crystal & system & theory & remark & broken backbonds per supercell \\
\hline
ZrN (100) surface, bare before adsorption, with 19.1 × 10¹⁴ F atoms/cm² adsorbed & 0.84 nm^2 surface supercell & r2SCAN+rVV10 & a rebuilt layer, which a real surface needn't reach; the slab may be too thin & 17 \\
Ge(100)-(2×1):H (one H on each dimer atom) with 0.8 H per nm² replaced by Br & 1.28 nm^2 surface supercell & r2SCAN+rVV10 & - & 0 \\